{"compound": "AlN", "space_group": "F-43m", "system": "(110) surface, 14.0 Å film", "experimental value": "AlN (P63mc): electron affinity 1.9 eV", "method": "PBE0@PBE", "electron affinity [eV]": 2.33}
{"compound": "rhombohedral Al4 As1 P2 Sb1", "space_group": "R3m", "system": "(11-20) surface plane, 6.0 Å thin film", "method": "revPBE+D3(BJ)", "remark": "doubtful: it includes the strain energy of another functional's geometry", "surface energy [J/m²]": 1.05}
{"compound": "InGaSSe", "space_group": "P3m1", "system": "neutral In vacancy (next to 1 Ga and 3 S), 32-atom cell, from the pure elements", "method": "PET-OMat-S+D3(BJ) (machine-learned potential)", "formation energy [eV]": 3.17}
{"compound": "hexagonal Mo1 S4 Ta1", "space_group": "P-6m2", "method": "PBE+D3(BJ)", "lattice constant a [Å]": 3.230, "lattice constant c [Å]": 11.99}
{"compound": "rhombohedral Co1 Mo1 Ni1 Si3", "space_group": "R3m", "method": "PET-OMat-S (machine-learned potential)", "elastic constant C44 [GPa]": 76.55, "Poisson's ratio (Hill average)": 0.334, "longitudinal speed of sound in a polycrystal [km/s]": 6.502, "transverse speed of sound in a polycrystal [km/s]": 3.245, "elastic Debye temperature [K]": 453.0}
{"compound": "CaPdAuSi2", "space_group": "F222", "method": "GGA-PBEsol", "density [g/cm³]": 7.472, "mean distance to the nearest neighbour [Å]": 2.575, "mean distance from Pd to its 4 nearest neighbours [Å]": 2.487, "mean distance from Au to its 4 nearest neighbours [Å]": 2.487}
{"compound": "tetragonal Co1 Li1 O2", "space_group": "P4/mmm", "experimental value": "Co1 Li1 O2 (layered, R-3m): density 5.1 g/cm³ (theoretical density)", "method": "GGA-PBE", "lattice constant a [Å]": 2.943, "lattice constant c [Å]": 3.777, "density [g/cm³]": 4.970, "mean distance to the nearest neighbour [Å]": 1.888, "shortest distance between two atoms [Å]": 1.888}
{"compound": "Fe3Ag", "space_group": "Pm-3m", "method": "r2SCAN meta-GGA", "magnetic moment [μB per atom]": 2.09}
{"compound": "hexagonal C3 In3 Sc1", "space_group": "P-6m2", "system": "(11-20) surface plane, 3.8 Å thin film", "method": "r2SCAN meta-GGA", "mean distance to the nearest neighbour [Å]": 2.194, "distance between the film's outermost nuclei [Å]": 3.161, "shortest distance between two atoms [Å]": 2.157}
{"compound": "Cd1 Hf1", "system": "thin (110)-oriented layer, t_film ≈ 9 Å, surface ∥ parent {100}_cubic", "method": "DFT-LDA", "density of states within about 0.2 eV of the Fermi level [states/eV per atom]": 0.798}
{"compound": "orthorhombic ordered PdGe0.5Si0.5", "space_group": "Pmn21", "system": "(100) surface plane, 5.2 Å thin film", "method": "PET-OMAD-S (machine-learned potential)", "surface energy [J/m²]": 1.36}
{"compound": "hexagonal Au5 Ba1", "space_group": "P6/mmm", "system": "barium-site lanthanum, substituted fraction x = 1/6", "method": "GGA-PBEsol", "remark": "doubtful", "density of states within about 0.4 eV of the Fermi level [states/eV per atom]": 0.389}
{"compound": "hexagonal Bi1 Pd1", "space_group": "P63/mmc", "system": "(10-10) surface plane, 3.7 Å thin film", "method": "PET-MAD-S 1.6 (machine-learned potential)", "surface energy [J/m²]": 0.59}
{"compound": "hexagonal NiSe", "space_group": "P63/mmc", "experimental value": "a = 3.66, c = 5.33 Å (β, NiAs type), density 7.2 g/cm³ (hexagonal, 298 K)", "method": "r2SCAN meta-GGA", "lattice constant a [Å]": 3.653, "lattice constant c [Å]": 5.257, "density [g/cm³]": 7.525, "mean distance to the nearest neighbour [Å]": 2.485, "shortest distance between two atoms [Å]": 2.485}
{"compound": "cubic ordered Mg2Si0.75Ge0.25", "space_group": "Pm-3m", "method": "PET-OMat-S (machine-learned potential)", "volume [Å³ per atom]": 21.6}
{"compound": "orthorhombic C1 Si2", "space_group": "C2221", "system": "(010) surface plane, 11.0 Å thin film", "method": "GGA-PBEsol", "remark": "doubtful: the cells may differ in a second way, such as a distortion that only some of them made, so their differences needn't come from the stated change", "work function [eV]": 4.66}
{"compound": "rhombohedral ordered Ge2.5Si0.5N4", "space_group": "R-3m", "system": "neutral germanium vacancy (6-fold site), 28-atom supercell", "method": "GGA-PBEsol", "remark": "doubtful: the moment doesn't fit the electron count, so bands are partly filled on this k-mesh", "net spin moment of the cell [μB]": 0.977, "largest spin moment on one atom [μB]": 0.123}
{"compound": "trigonal Fe2 Ni1", "space_group": "P-3m1", "system": "(10-11) surface plane, 7.9 Å thin film", "method": "GGA-PBE", "calculated band gap [eV]": 0.00}
{"compound": "triclinic Al5 N8 Sc1 Y2", "space_group": "P1", "method": "GGA-PBEsol", "calculated band gap [eV]": 1.28}
{"compound": "tetragonal Ba2 Cu1 Hg1 S4", "space_group": "P4/mmm", "system": "sulfur-site arsenic (5-fold site), substituted fraction x = 1/16", "method": "revPBE", "remark": "doubtful", "density of states within about 0.4 eV of the Fermi level [states/eV per atom]": 0.229}
{"compound": "monoclinic La2 Li1 O6 Ru1", "space_group": "P21/c", "system": "(010) surface plane, 5.8 Å thin film", "method": "PET-OMat-S (machine-learned potential)", "remark": "not the ground state", "surface energy [J/m²]": 1.05}
{"compound": "Bi1 Sb1 Se1 Te2", "system": "two-dimensional structure", "method": "HSE06@PBE", "remark": "doubtful", "ionization energy [eV]": 5.27}
{"compound": "orthorhombic Hf2 N4 Ti1 Zr1", "space_group": "Pmmm", "system": "nitrogen-site chlorine (next to 4 Hf and 2 Ti), substituted fraction x = 1/16", "method": "GGA-PBEsol", "lattice constant a [Å]": 3.189, "lattice constant b [Å]": 4.484, "lattice constant c [Å]": 6.352, "mean distance from the doped site to its 6 nearest neighbours [Å]": 2.467, "change in volume per atom [%]": 3.261}
{"compound": "β-Cu2HgI4", "system": "(101) surface plane, 5.6 Å thin film", "method": "GGA-PBE", "ionization energy [eV]": 5.35}
{"compound": "tetragonal Al1 Nb1 Ru2", "space_group": "P4/mmm", "system": "(110) surface plane, 4.3 Å thin film", "method": "GGA-PBEsol", "density of states within about 0.2 eV of the Fermi level [states/eV per atom]": 0.901}
{"compound": "orthorhombic ordered Ge0.25Si0.75O2", "space_group": "Cmmm", "system": "neutral antisite germanium on the silicon sublattice (site 2 of 2), 24-site supercell, all Δμ = 0 relative to the elemental phases", "method": "GGA-PBEsol", "remark": "doubtful: it includes the strain energy of another functional's geometry", "formation energy [eV]": 3.10}
{"compound": "spinel MgGa2O4", "space_group": "Fd-3m", "system": "magnesium-site indium, substituted fraction x = 1/4", "method": "DFT-LDA", "lattice constant a [Å]": 8.363, "mean distance from the doped site to its 4 nearest neighbours [Å]": 2.072, "change in volume per atom [%]": 3.756}
{"compound": "Hf2PS2Cl", "space_group": "Pm", "system": "sheet, 2 layers", "method": "rev-vdW-DF2", "remark": "doubtful", "electron affinity [eV]": 5.38}
{"compound": "orthorhombic Mg1 O4 Sn1 Zn1", "space_group": "Pmc21", "method": "GGA-PBE", "formation energy [eV per atom]": -1.83}
{"compound": "thortveitite-type Zn2V2O7", "system": "(110) surface plane, 15.1 Å thin film", "method": "LDA+U", "electron affinity [eV]": 5.22}
{"compound": "cubic ordered Hf0.5Zr0.5W2", "space_group": "F-43m", "system": "neutral antisite tungsten on the hafnium sublattice, 24-site supercell, all Δμ = 0 relative to the elemental phases", "method": "PET-OMat-S (machine-learned potential)", "formation energy [eV]": 1.54}
{"compound": "rhombohedral I6 Pb1 Sn1", "space_group": "R3", "method": "r2SCAN+rVV10", "electron effective mass [electron masses]": 0.82}